Computed values

PBE+D3(BJ) predicts that In2GaSe2S (Cm) has a shortest distance from In to its first shell of neighbours of 2.537 Å and a longest distance from In to its first shell of neighbours of 2.764 Å.
PBE gives Cd3In2SiO8 (Cm) a shortest distance from In to its first shell of neighbours of 2.150 Å and a longest distance from In to its first shell of neighbours of 2.459 Å.
PBE predicts that InAl$_{5}$P$_{6}$ (#8) has a shortest distance from In to its first shell of neighbours of 2.519 Å and a longest distance from In to its first shell of neighbours of 2.553 Å.
PBE predicts that In3GaP4 (Cm) has a shortest distance from In to its first shell of neighbours of 2.533 Å and a longest distance from In to its first shell of neighbours of 2.601 Å.
PBEsol gives InGaAlP$_{3}$ (#8) a shortest distance from In to its first shell of neighbours of 2.517 Å and a longest distance from In to its first shell of neighbours of 2.545 Å.
r2SCAN predicts that InZnSiN$_{3}$ (#9) has a shortest distance from In to its first shell of neighbours of 2.117 Å and a longest distance from In to its first shell of neighbours of 2.186 Å.
PBEsol predicts that In$_{2}$Ga$_{2}$As$_{3}$Sb (#6) has a shortest distance from In to its first shell of neighbours of 2.624 Å and a longest distance from In to its first shell of neighbours of 2.787 Å.
PBEsol gives thortveitite-type In$_{2}$Ge$_{2}$O$_{7}$ a shortest distance from In to its first shell of neighbours of 2.124 Å and a longest distance from In to its first shell of neighbours of 2.213 Å.